Computed values

Compound & Functional & Sb-O distance to the leaving ligand in the reactant [Å] & Total Wiberg-Mayer bond order to the leaving ligand & Relaxed force constant of the bond that breaks [N/m] & Bader charge on the leaving ligand in the reactant [e] & Electronic dissociation energy to unrelaxed fragments [kJ/mol] \\
\hline
the gas-phase reaction Sb(OH)3 → Sb(OH)2 + OH & PBE0-D3(BJ) & 1.962 & 0.75 & 315 & -0.65 & 382 \\